Relaxed structures from a DFT study of an N dangling bond (backed by two Si and one Ga) near the interface of Si3N4 on the polar faces of Al0.25Ga0.75N

They can include metastable forms and reference structures, such as a clean host or a free molecule. Learned potentials proposed many of the starting structures, and made any amorphous part.

A reaction's end (Al20Ga55H23N146Si50), relaxed in r2SCAN:
294
Lattice="11.4786 0 0 -0.4415 11.4701 0 -0.3003 -0.2072 23.7841" pbc="T T T"
H 7.272 10.313 0.017
N 10.197 1.203 0.472
N 0.044 6.633 0.54
N 9.174 4.412 0.679
N 6.99 1.982 0.776
N 3.832 2.718 0.834
N 0.75 3.525 0.836
N 6.091 5.029 0.767
N 2.126 8.9 0.836
N 10.563 9.682 0.816
N 4.304 11.082 0.777
N 1.636 0.419 0.937
N 3.102 5.807 0.936
N 8.304 7.372 0.917
N 5.244 8.043 0.906
N 7.468 10.424 1.002
Ga 8.739 2.5 1.243
Ga 10.141 7.86 1.331
Al 9.249 10.969 1.31
Ga 6.538 0.28 1.422
Ga 3.358 0.896 1.436
Al 0.406 1.68 1.353
Ga 5.689 3.189 1.397
Ga 10.951 4.874 1.401
Ga 7.835 5.574 1.447
Al 4.763 6.271 1.448
Ga 1.794 7.05 1.373
Al 0.841 10.19 1.408
Ga 2.58 4.101 1.456
Ga 6.987 8.634 1.542
Ga 3.902 9.332 1.493
N 8.79 2.515 3.249
N 9.227 10.937 3.227
N 0.358 1.755 3.267
N 10.964 4.845 3.31
N 10.103 7.841 3.289
N 0.862 10.075 3.317
N 6.528 0.206 3.367
N 3.491 0.953 3.379
N 5.663 3.32 3.353
N 2.576 4.056 3.4
N 7.825 5.546 3.367
N 4.824 6.327 3.368
N 1.737 7.11 3.368
N 6.948 8.612 3.448
N 3.898 9.319 3.416
Ga 1.685 0.444 3.917
Ga 10.097 1.241 3.939
Ga 6.998 2.013 3.932
Al 3.043 5.827 3.926
Ga 10.547 9.649 3.926
Ga 3.903 2.752 3.985
Ga 0.806 3.518 3.965
Ga 9.202 4.285 3.953
Al 6.087 5.055 3.973
Ga -0.032 6.608 3.991
Ga 8.332 7.341 3.978
Al 5.216 8.076 4.013
Al 2.138 8.855 3.992
Ga 7.455 10.434 3.968
Ga 4.345 11.143 4.032
N 3.001 5.839 5.848
N 1.694 0.457 5.886
N 10.095 1.225 5.89
N 6.989 1.955 5.899
N 3.896 2.746 5.923
N 0.776 3.543 5.918
N 9.253 4.298 5.902
N 6.108 5.039 5.856
N -0.029 6.555 5.941
N 8.335 7.355 5.913
N 5.192 8.125 5.891
N 2.166 8.848 5.892
N 10.535 9.648 5.876
N 7.422 10.453 5.918
N 4.371 11.125 5.981
Al 6.547 0.211 6.534
Ga 8.76 2.496 6.516
Ga 5.669 3.255 6.535
Ga 2.573 4.046 6.525
Al 10.983 4.798 6.524
Ga 7.871 5.552 6.503
Ga 4.777 6.314 6.521
Al 1.725 7.091 6.49
Ga 10.113 7.87 6.53
Ga 6.976 8.64 6.505
Al 3.895 9.362 6.524
Ga 0.832 10.14 6.542
Ga 9.21 10.913 6.54
Ga 3.455 0.96 6.563
Ga 0.384 1.735 6.551
N 6.538 0.215 8.435
N 10.993 4.786 8.422
N 7.824 5.545 8.44
N 1.731 7.09 8.378
N 6.945 8.621 8.448
N 3.925 9.322 8.412
N 3.423 0.993 8.52
N 0.416 1.696 8.517
N 8.757 2.5 8.458
N 5.631 3.276 8.485
N 2.618 3.998 8.482
N 4.831 6.306 8.476
N 10.105 7.904 8.471
N 0.846 10.18 8.509
N 9.211 10.91 8.491
Ga 9.199 4.307 9.035
Ga -0.034 6.601 9.02
Ga 8.313 7.354 9.014
Al 5.222 8.081 9.033
Ga 10.089 1.232 9.105
Ga 6.975 2 9.105
Al 3.906 2.745 9.118
Ga 0.851 3.506 9.126
Al 6.102 5.015 9.065
Ga 3.026 5.806 9.093
Ga 2.157 8.852 9.109
Ga 7.424 10.406 9.085
Ga 4.311 11.129 9.072
Al 1.715 0.445 9.154
Ga 10.561 9.688 9.181
N -0.01 6.643 10.946
N 8.341 7.375 10.924
N 5.21 8.074 10.918
N 3.912 2.745 11.005
N 9.199 4.313 10.971
N 6.122 4.974 10.953
N 2.968 5.832 11.036
N 7.427 10.405 11.047
N 4.267 11.041 11.008
N 1.664 0.437 11.058
N 10.07 1.288 11.051
N 7.048 1.981 11.065
N 0.825 3.485 11.126
N 2.181 8.801 11.079
N 10.557 9.743 11.198
Ga 10.992 4.863 11.492
Ga 6.463 0.176 11.592
Al 0.358 1.694 11.641
Al 8.786 2.568 11.573
Ga 7.834 5.619 11.572
Ga 4.786 6.252 11.57
Ga 10.097 7.895 11.591
Ga 6.977 8.592 11.562
Al 3.932 9.263 11.602
Ga 3.45 0.956 11.721
Ga 5.678 3.202 11.744
Al 1.681 7.064 11.674
Ga 9.133 11.013 11.736
Ga 2.627 4.036 11.785
Ga 0.944 10.117 11.854
H 0.242 1.505 13.226
H 3.473 1.004 13.276
N 6.124 0.109 13.428
N 9.024 2.932 13.39
N 10.826 5.216 13.446
N 6.978 8.271 13.45
N 8.105 5.773 13.493
N 5.031 6.079 13.463
N 1.4 7.157 13.549
N 9.997 7.831 13.492
N 2.948 4.321 13.645
N 4.063 8.688 13.556
N 5.502 3.097 13.721
N 9.04 -0.02 13.8
H 0.029 4.55 13.844
Si 9.203 4.57 13.806
N 1.561 9.826 13.818
Si 8.4 7.427 13.999
Si 5.489 7.59 14.041
H 4.273 9.619 13.956
Si -0.203 6.868 14.108
Si 4.612 4.568 14.188
H 0.484 2.647 14.265
Si 2.389 8.351 14.313
Si 5.713 1.504 14.425
H 9.329 10.941 14.351
Si 8.899 1.68 14.531
Si 6.954 11.216 14.493
N 0.582 3.401 14.965
Si 2.2 3.936 15.096
Si 0.893 10.603 15.111
N 7.343 1.413 15.181
N 1.524 0.803 15.387
N 10.664 10.653 15.547
N 9.283 4.391 15.57
N 3.327 2.76 15.724
N 8.461 7.867 15.712
N 4.69 0.52 15.756
N 10.117 1.857 15.781
N 5.69 7.655 15.758
N 6.58 10.19 15.78
H 8.421 3.939 15.888
N 4.688 4.829 15.942
N -0.408 6.786 15.866
Si 10.734 3.422 16.028
N 2.804 8.053 16.007
Si 3.041 1.185 16.126
H 9.316 5.267 16.095
Si -0.086 0.803 16.154
N 1.945 5.278 16.238
H 6.88 4.487 16.349
Si 7.027 8.605 16.29
Si 4.37 7.94 16.744
Si 4.499 3.345 16.845
Si 9.795 7.61 16.756
N 1.277 10.019 16.755
Si 5.254 10.894 16.754
H 6.361 2.037 16.941
H 7.147 4.027 16.873
Si 3.442 5.406 17.045
Si 0.516 5.783 17.004
Si -0.365 10.204 17.166
N 4.241 9.593 17.374
N 11.083 4.22 17.459
Si 2.511 9.173 17.453
N 5.651 2.359 17.603
N 2.606 1.351 17.786
H 6.788 6.134 17.755
N 10.293 8.926 17.804
N -0.143 0.323 17.876
N 9.395 6.436 17.934
N 6.846 0.133 18.033
N 4.05 6.713 17.95
N 7.086 8.779 18.008
N 3.468 4.023 18.066
H 2.086 0.598 18.207
N 0.605 6.764 18.441
H 8.677 2.154 18.683
Si 7.926 6.023 18.673
Si 7.363 10.373 18.734
Si 2.66 2.734 18.791
Si 10.06 3.894 18.91
Si 5.9 1.274 19.016
N 9.646 2.218 18.979
N 8.343 4.438 19.184
Si 10.568 6.524 19.223
N 2.108 8.857 19.195
Si 10.36 0.69 19.286
N 8.971 10.682 19.366
Si 10.103 9.307 19.509
Si 6.5 8.137 19.574
Si 4.269 6.285 19.669
N 4.969 -0.059 19.819
N 1.278 3.028 19.818
Si 1.606 7.278 19.802
N 10.927 4.989 19.924
N 3.793 2.314 19.992
N 5.422 4.911 20.015
N 2.56 5.867 20.132
N 7.5 6.88 20.125
N 4.891 7.931 20.124
N 6.394 2.485 20.23
N 9.898 7.776 20.171
N 6.636 9.764 20.176
Si 7.098 4.057 20.296
N 2.136 0.323 20.369
Si 1.716 10.068 20.442
Si 1.123 4.657 20.469
N -0.032 9.893 20.462
Si 4.885 3.38 20.611
Si 3.767 0.751 20.658
Si 4.777 9.743 20.662
Si 1.121 1.601 20.912
N 10.983 0.936 21.006
H -0.389 10.709 20.977
Si 8.7 7.389 21.336
N 0.702 7.375 21.417
H 0.163 8.241 21.379
N 3.134 9.88 21.538
Si 7.259 10.108 21.774
N 8.36 0.299 22.013
N 7.348 4.33 22.032
N 0.769 4.834 22.18
N 9.548 6.038 22.219
N 8.219 8.77 22.179
N 4.069 0.947 22.335
N 4.506 3.656 22.269
N 5.529 10.153 22.264
H 7.558 0.841 22.357
Si 9.803 1.262 22.381
N 1.666 2.304 22.394
N 10.106 3.043 22.376
H 5.474 6.147 22.394
Si -0.161 6.248 22.506
Si 8.957 4.411 22.691
Si 5.764 4.756 22.8
Si 4.047 10.832 22.815
Si 3.422 2.42 22.899
Si 0.368 3.355 22.898
H 1.903 8.672 23.598
H 10.207 9.451 23.576
H 7.945 7.319 23.691
H 4.973 7.895 23.669

A reaction's end (Al20Ga55H23N146Si50), relaxed in r2SCAN:
294
Lattice="11.4786 0 0 -0.4415 11.4701 0 -0.3003 -0.2072 23.7841" pbc="T T T"
H 7.273 10.319 0.017
N 10.196 1.202 0.473
N 0.042 6.633 0.54
N 9.172 4.41 0.678
N 6.989 1.982 0.779
N 3.831 2.717 0.834
N 0.748 3.524 0.838
N 6.089 5.029 0.764
N 2.125 8.9 0.835
N 10.562 9.683 0.815
N 4.303 11.082 0.776
N 1.635 0.419 0.941
N 3.101 5.807 0.94
N 8.303 7.373 0.916
N 5.243 8.044 0.905
N 7.467 10.425 1.002
Ga 8.74 2.499 1.239
Ga 10.14 7.86 1.327
Al 9.249 10.97 1.308
Ga 6.536 0.28 1.42
Ga 3.358 0.896 1.435
Al 0.404 1.68 1.351
Ga 5.688 3.19 1.394
Ga 10.95 4.874 1.398
Ga 7.834 5.574 1.442
Al 4.763 6.271 1.445
Ga 1.792 7.051 1.37
Al 0.839 10.19 1.407
Ga 2.578 4.1 1.453
Ga 6.986 8.634 1.538
Ga 3.901 9.332 1.491
N 8.79 2.517 3.248
N 9.228 10.939 3.227
N 0.358 1.756 3.267
N 10.965 4.847 3.309
N 10.103 7.844 3.287
N 0.862 10.077 3.318
N 6.528 0.208 3.367
N 3.491 0.956 3.38
N 5.663 3.323 3.353
N 2.576 4.058 3.401
N 7.825 5.549 3.365
N 4.825 6.33 3.367
N 1.737 7.114 3.367
N 6.948 8.615 3.446
N 3.898 9.322 3.416
Ga 1.685 0.446 3.915
Ga 10.098 1.243 3.937
Ga 6.998 2.015 3.928
Ga 9.202 4.288 3.948
Al 3.043 5.831 3.92
Ga 10.548 9.651 3.924
Ga 3.903 2.755 3.984
Ga 0.805 3.519 3.962
Al 6.088 5.058 3.97
Ga -0.032 6.611 3.987
Ga 8.333 7.344 3.972
Al 5.217 8.08 4.01
Al 2.138 8.858 3.991
Ga 7.456 10.436 3.964
Ga 4.345 11.145 4.03
N 3.001 5.845 5.845
N 1.696 0.461 5.888
N 10.099 1.228 5.89
N 6.99 1.959 5.898
N 3.898 2.752 5.926
N 0.777 3.545 5.916
N 9.255 4.301 5.897
N 6.109 5.044 5.855
N -0.028 6.56 5.938
N 8.338 7.361 5.908
N 5.194 8.131 5.889
N 2.167 8.854 5.893
N 10.538 9.653 5.876
N 7.424 10.457 5.917
N 4.372 11.13 5.981
Al 6.55 0.214 6.528
Ga 8.764 2.5 6.51
Ga 5.672 3.26 6.53
Ga 2.572 4.052 6.519
Al 10.985 4.803 6.518
Ga 7.876 5.559 6.494
Ga 4.777 6.321 6.515
Al 1.724 7.097 6.487
Ga 10.115 7.875 6.527
Ga 6.979 8.645 6.501
Al 3.896 9.367 6.521
Ga 0.834 10.146 6.545
Ga 9.213 10.917 6.539
Ga 3.456 0.965 6.559
Ga 0.387 1.738 6.553
N 6.541 0.217 8.432
N 10.996 4.792 8.414
N 7.831 5.554 8.43
N 1.732 7.098 8.376
N 6.949 8.627 8.445
N 3.926 9.33 8.41
N 3.426 1.002 8.522
N 0.421 1.699 8.523
N 8.761 2.503 8.452
N 5.636 3.285 8.488
N 2.616 4.007 8.479
N 4.832 6.316 8.473
N 10.109 7.912 8.468
N 0.85 10.191 8.518
N 9.215 10.915 8.49
Ga 9.204 4.313 9.026
Al 6.111 5.033 9.049
Ga -0.034 6.606 9.019
Ga 8.319 7.361 9.012
Al 5.226 8.092 9.027
Ga 10.091 1.236 9.106
Ga 6.984 1.999 9.091
Al 3.903 2.757 9.099
Ga 0.847 3.516 9.125
Ga 3.025 5.816 9.086
Ga 2.158 8.859 9.11
Ga 7.431 10.409 9.082
Ga 4.314 11.136 9.064
Al 1.722 0.453 9.164
Ga 10.563 9.694 9.187
N 9.202 4.314 10.949
N 6.134 5.002 10.943
N -0.009 6.648 10.94
N 8.348 7.382 10.921
N 5.215 8.089 10.914
N 3.909 2.765 10.998
N 2.97 5.843 11.033
N 7.434 10.412 11.045
N 4.269 11.051 11.005
N 1.692 0.453 11.088
N 10.073 1.296 11.05
N 7.044 1.983 11.063
N 0.824 3.492 11.123
N 2.186 8.808 11.078
N 10.563 9.755 11.206
Ga 10.98 4.87 11.51
Ga 6.469 0.17 11.591
Al 0.357 1.705 11.648
Al 8.792 2.58 11.576
Ga 5.674 3.231 11.631
Ga 7.866 5.621 11.581
Ga 4.788 6.274 11.554
Ga 10.104 7.901 11.6
Ga 6.988 8.596 11.562
Al 3.934 9.27 11.605
Ga 3.479 0.969 11.709
Al 1.676 7.073 11.673
Ga 2.608 4.057 11.773
Ga 9.135 11.026 11.754
Ga 0.948 10.118 11.866
H 0.235 1.496 13.224
H 3.712 1.124 13.285
N 6.099 0.019 13.424
N 8.954 2.946 13.382
N 10.821 5.206 13.431
N 6.984 8.28 13.449
N 8.089 5.767 13.496
N 5.012 6.114 13.453
N 1.402 7.154 13.545
N 9.998 7.818 13.493
N 2.952 4.279 13.645
N 4.063 8.698 13.556
N 5.575 3.15 13.732
N 9.026 -0.002 13.803
N 1.575 9.832 13.815
H 6.546 3.406 13.948
H 0.005 4.535 13.855
Si 9.183 4.571 13.912
Si 8.401 7.414 14.006
Si 5.493 7.622 14.044
H 4.266 9.633 13.95
Si -0.205 6.845 14.113
Si 4.545 4.665 14.205
H 0.471 2.625 14.284
Si 2.388 8.346 14.314
H 9.324 10.97 14.354
Si 5.612 1.351 14.454
Si 6.961 11.19 14.487
Si 8.85 1.724 14.563
N 0.573 3.373 14.983
N 7.27 1.393 15.148
Si 2.18 3.902 15.11
Si 0.892 10.596 15.111
N 1.521 0.796 15.38
N 10.666 10.64 15.537
N 9.307 4.355 15.57
N 3.362 2.732 15.701
N 8.463 7.86 15.713
N 4.657 0.463 15.767
N 10.104 1.837 15.769
N 5.691 7.652 15.758
N 6.587 10.18 15.788
N 4.648 4.847 15.939
N -0.384 6.803 15.868
Si 10.661 3.449 16.019
N 2.807 8.045 16.004
Si -0.103 0.799 16.14
Si 3.018 1.173 16.143
H 9.125 5.131 16.188
N 1.927 5.258 16.233
H 7.312 4.035 16.304
H 6.761 4.53 16.288
Si 7.035 8.592 16.298
Si 4.369 7.926 16.747
Si 4.505 3.35 16.843
Si 9.802 7.589 16.75
N 1.281 10.015 16.753
Si 5.264 10.865 16.778
H 6.387 2.072 16.943
Si 0.488 5.754 17.005
Si 3.406 5.404 17.055
Si -0.369 10.194 17.158
N 4.243 9.574 17.386
N 11.088 4.199 17.474
Si 2.507 9.161 17.456
N 5.648 2.355 17.592
H 6.786 6.103 17.738
N 2.585 1.351 17.791
N 10.293 8.916 17.8
N -0.149 0.312 17.866
N 9.394 6.432 17.94
N 6.845 0.125 18.035
N 4.036 6.704 17.954
N 7.083 8.772 18.012
N 3.459 4.012 18.055
H 2.024 0.614 18.192
N 0.601 6.747 18.444
H 8.737 2.134 18.513
Si 7.924 6.001 18.66
Si 7.365 10.364 18.739
Si 2.653 2.731 18.796
Si 10.058 3.884 18.902
Si 5.899 1.275 19.013
N 9.637 2.205 18.982
N 8.345 4.429 19.189
Si 10.562 6.512 19.227
N 2.103 8.848 19.194
Si 10.356 0.684 19.28
N 8.971 10.672 19.366
Si 10.104 9.297 19.502
Si 6.499 8.126 19.576
Si 4.266 6.279 19.675
N 4.967 -0.064 19.814
N 1.281 3.024 19.828
Si 1.6 7.268 19.798
N 10.919 4.977 19.934
N 3.797 2.307 19.984
N 5.417 4.904 20.014
N 2.557 5.86 20.134
N 7.498 6.867 20.116
N 4.89 7.923 20.125
N 6.39 2.477 20.23
N 9.898 7.77 20.174
N 6.633 9.756 20.177
Si 7.103 4.043 20.291
N 2.133 0.319 20.369
Si 1.712 10.063 20.439
Si 1.115 4.653 20.471
N -0.034 9.888 20.458
Si 4.885 3.374 20.61
Si 3.765 0.745 20.654
Si 4.775 9.737 20.66
Si 1.118 1.595 20.914
N 10.98 0.934 21.002
H -0.393 10.702 20.973
Si 8.694 7.379 21.331
N 0.702 7.37 21.42
H 0.16 8.235 21.378
N 3.132 9.876 21.535
Si 7.257 10.099 21.774
N 8.359 0.289 22.015
N 7.345 4.322 22.031
N 0.769 4.83 22.185
N 9.544 6.033 22.221
N 8.21 8.757 22.18
H 7.555 0.835 22.348
N 4.067 0.944 22.332
N 4.503 3.651 22.268
N 5.526 10.148 22.264
Si 9.801 1.259 22.375
N 1.662 2.297 22.399
N 10.104 3.038 22.378
H 5.47 6.143 22.391
Si -0.165 6.244 22.504
Si 8.954 4.407 22.687
Si 5.762 4.753 22.795
Si 4.045 10.829 22.811
Si 3.419 2.416 22.898
Si 0.365 3.352 22.899
H 1.902 8.672 23.597
H 10.208 9.452 23.575
H 7.945 7.324 23.689
H 4.973 7.897 23.668

A reaction's end (Al20Ga55H23N146Si50), relaxed in r2SCAN:
294
Lattice="11.4786 0 0 -0.4415 11.4701 0 -0.3003 -0.2072 23.7841" pbc="T T T"
H 7.275 10.32 0.017
N 10.196 1.201 0.473
N 0.042 6.632 0.54
N 9.173 4.409 0.679
N 6.99 1.982 0.779
N 3.831 2.717 0.834
N 0.748 3.523 0.838
N 6.09 5.028 0.764
N 2.126 8.9 0.835
N 10.562 9.682 0.815
N 4.303 11.082 0.776
N 1.635 0.418 0.941
N 3.101 5.807 0.941
N 8.303 7.372 0.916
N 5.244 8.044 0.905
N 7.468 10.425 1.003
Ga 8.741 2.499 1.24
Ga 10.14 7.859 1.328
Al 9.249 10.97 1.309
Ga 6.536 0.28 1.42
Ga 3.359 0.895 1.435
Al 0.404 1.68 1.351
Ga 5.688 3.19 1.395
Ga 10.95 4.874 1.398
Ga 7.835 5.573 1.442
Al 4.763 6.271 1.445
Ga 1.792 7.051 1.37
Al 0.84 10.189 1.407
Ga 2.578 4.099 1.453
Ga 6.986 8.634 1.538
Ga 3.902 9.332 1.491
N 8.791 2.516 3.248
N 9.229 10.939 3.227
N 0.359 1.756 3.267
N 10.965 4.847 3.309
N 10.104 7.844 3.287
N 0.862 10.077 3.318
N 6.528 0.208 3.367
N 3.492 0.956 3.38
N 5.663 3.322 3.353
N 2.577 4.058 3.401
N 7.826 5.548 3.365
N 4.826 6.33 3.367
N 1.737 7.114 3.367
N 6.949 8.614 3.446
N 3.898 9.321 3.416
Ga 1.685 0.446 3.915
Ga 10.098 1.243 3.937
Ga 6.998 2.015 3.928
Ga 9.203 4.287 3.948
Al 3.043 5.83 3.92
Ga 10.548 9.651 3.925
Ga 3.904 2.755 3.984
Ga 0.806 3.519 3.962
Al 6.088 5.058 3.97
Ga -0.031 6.611 3.987
Ga 8.333 7.344 3.972
Al 5.217 8.079 4.01
Al 2.138 8.857 3.991
Ga 7.457 10.436 3.964
Ga 4.345 11.145 4.03
N 3.002 5.845 5.845
N 1.696 0.461 5.888
N 10.099 1.228 5.89
N 6.99 1.959 5.898
N 3.898 2.751 5.926
N 0.777 3.545 5.916
N 9.255 4.301 5.897
N 6.109 5.044 5.855
N -0.028 6.56 5.938
N 8.338 7.361 5.908
N 5.194 8.131 5.889
N 2.167 8.854 5.893
N 10.538 9.653 5.876
N 7.425 10.457 5.917
N 4.372 11.13 5.981
Al 6.55 0.214 6.528
Ga 8.764 2.5 6.51
Ga 5.672 3.26 6.53
Ga 2.573 4.052 6.519
Al 10.985 4.803 6.518
Ga 7.876 5.558 6.494
Ga 4.777 6.321 6.515
Al 1.725 7.097 6.487
Ga 10.116 7.875 6.527
Ga 6.979 8.645 6.501
Al 3.896 9.367 6.521
Ga 0.834 10.146 6.545
Ga 9.213 10.917 6.539
Ga 3.456 0.965 6.559
Ga 0.387 1.738 6.553
N 6.541 0.217 8.432
N 10.996 4.792 8.414
N 7.831 5.554 8.43
N 1.732 7.098 8.376
N 6.949 8.627 8.445
N 3.927 9.33 8.411
N 3.427 1.002 8.522
N 0.421 1.699 8.524
N 8.762 2.503 8.452
N 5.636 3.285 8.488
N 2.617 4.007 8.479
N 4.833 6.316 8.473
N 10.11 7.912 8.468
N 0.85 10.191 8.518
N 9.216 10.915 8.49
Ga 9.204 4.313 9.025
Al 6.112 5.033 9.048
Ga -0.033 6.606 9.019
Ga 8.319 7.361 9.012
Al 5.226 8.091 9.027
Ga 10.091 1.235 9.106
Ga 6.985 1.999 9.091
Al 3.904 2.757 9.099
Ga 0.847 3.516 9.125
Ga 3.026 5.816 9.086
Ga 2.159 8.858 9.11
Ga 7.432 10.409 9.082
Ga 4.314 11.135 9.064
Al 1.723 0.453 9.165
Ga 10.563 9.693 9.187
N 9.202 4.314 10.949
N 6.134 5.002 10.943
N -0.009 6.648 10.94
N 8.349 7.382 10.921
N 5.216 8.089 10.914
N 10.073 1.295 11.05
N 3.909 2.764 10.999
N 2.97 5.843 11.033
N 7.435 10.412 11.045
N 4.269 11.051 11.005
N 1.692 0.453 11.089
N 7.044 1.983 11.063
N 0.825 3.492 11.123
N 2.186 8.808 11.078
N 10.563 9.755 11.206
Ga 10.981 4.87 11.51
Ga 6.47 0.17 11.591
Al 0.357 1.705 11.648
Al 8.792 2.58 11.576
Ga 5.674 3.231 11.631
Ga 7.867 5.621 11.581
Ga 4.789 6.274 11.553
Ga 10.104 7.901 11.6
Ga 6.988 8.596 11.562
Al 3.934 9.27 11.605
Ga 3.48 0.969 11.709
Al 1.676 7.073 11.673
Ga 2.608 4.056 11.773
Ga 9.136 11.025 11.754
Ga 0.948 10.118 11.866
H 0.234 1.497 13.225
H 3.716 1.125 13.286
N 6.099 0.017 13.423
N 8.955 2.946 13.382
N 10.822 5.206 13.431
N 6.984 8.279 13.449
N 8.09 5.767 13.496
N 5.012 6.114 13.452
N 1.402 7.154 13.545
N 9.998 7.818 13.493
N 2.952 4.279 13.644
N 4.064 8.698 13.556
N 5.575 3.15 13.731
N 9.026 -0.002 13.803
N 1.576 9.832 13.815
H 6.546 3.407 13.948
H 0.006 4.535 13.855
Si 9.183 4.57 13.911
Si 8.401 7.414 14.006
Si 5.493 7.622 14.043
H 4.266 9.633 13.951
Si -0.204 6.844 14.113
Si 4.545 4.664 14.205
H 0.47 2.626 14.284
Si 2.388 8.346 14.314
H 9.324 10.97 14.354
Si 5.61 1.35 14.452
Si 6.961 11.189 14.487
Si 8.85 1.724 14.563
N 0.573 3.373 14.983
N 7.269 1.393 15.147
Si 2.18 3.902 15.11
Si 0.892 10.596 15.111
N 1.521 0.796 15.38
N 10.666 10.639 15.536
N 9.308 4.355 15.569
N 3.362 2.732 15.702
N 8.464 7.86 15.713
N 4.657 0.462 15.767
N 10.104 1.837 15.769
N 5.691 7.652 15.758
N 6.587 10.179 15.788
N 4.648 4.846 15.939
N -0.384 6.803 15.868
Si 10.661 3.448 16.019
N 2.807 8.044 16.004
Si -0.103 0.799 16.139
Si 3.018 1.172 16.143
H 9.125 5.13 16.188
N 1.927 5.257 16.233
H 7.314 4.032 16.302
H 6.764 4.529 16.288
Si 7.036 8.591 16.297
Si 4.369 7.926 16.747
Si 4.505 3.349 16.843
Si 9.802 7.588 16.75
N 1.281 10.014 16.753
Si 5.264 10.864 16.778
H 6.389 2.075 16.944
Si 0.488 5.754 17.005
Si 3.407 5.404 17.054
Si -0.369 10.193 17.157
N 4.243 9.574 17.386
N 11.088 4.198 17.474
Si 2.507 9.161 17.456
N 5.649 2.355 17.593
H 6.786 6.102 17.738
N 2.584 1.351 17.791
N 10.293 8.915 17.8
N -0.149 0.311 17.866
N 9.394 6.431 17.94
N 6.845 0.125 18.035
N 4.036 6.704 17.954
N 7.083 8.771 18.012
N 3.459 4.011 18.055
H 2.02 0.616 18.191
N 0.601 6.746 18.444
H 8.737 2.134 18.511
Si 7.924 6.001 18.661
Si 7.365 10.364 18.739
Si 2.653 2.731 18.796
Si 10.058 3.884 18.902
Si 5.899 1.274 19.013
N 9.636 2.204 18.981
N 8.345 4.428 19.189
Si 10.562 6.511 19.227
N 2.103 8.848 19.194
Si 10.356 0.683 19.28
N 8.972 10.672 19.366
Si 10.104 9.296 19.502
Si 6.499 8.126 19.576
Si 4.266 6.278 19.675
N 4.968 -0.064 19.814
N 1.281 3.023 19.828
Si 1.6 7.267 19.798
N 10.919 4.977 19.934
N 3.796 2.307 19.985
N 5.417 4.904 20.014
N 2.557 5.859 20.134
N 7.498 6.867 20.116
N 4.89 7.923 20.125
N 6.39 2.476 20.231
N 9.898 7.77 20.174
N 6.633 9.756 20.177
Si 7.104 4.043 20.292
N 2.133 0.318 20.369
Si 1.712 10.062 20.439
Si 1.114 4.652 20.471
N -0.034 9.888 20.458
Si 4.885 3.373 20.611
Si 3.765 0.745 20.654
Si 4.775 9.736 20.66
Si 1.118 1.595 20.914
N 10.98 0.934 21.002
H -0.394 10.702 20.974
Si 8.695 7.379 21.331
N 0.702 7.37 21.42
H 0.16 8.234 21.378
N 3.132 9.875 21.535
Si 7.257 10.098 21.774
N 8.359 0.288 22.015
N 7.345 4.321 22.032
N 0.769 4.83 22.185
N 9.544 6.033 22.221
N 8.21 8.756 22.18
H 7.555 0.833 22.349
N 4.067 0.943 22.332
N 4.504 3.65 22.268
N 5.526 10.148 22.264
Si 9.801 1.258 22.374
N 1.662 2.296 22.399
N 10.104 3.038 22.379
H 5.471 6.142 22.391
Si -0.165 6.244 22.504
Si 8.954 4.407 22.687
Si 5.762 4.752 22.795
Si 4.045 10.829 22.811
Si 3.419 2.415 22.898
Si 0.365 3.351 22.899
H 1.902 8.672 23.597
H 10.208 9.452 23.575
H 7.945 7.323 23.689
H 4.973 7.896 23.668
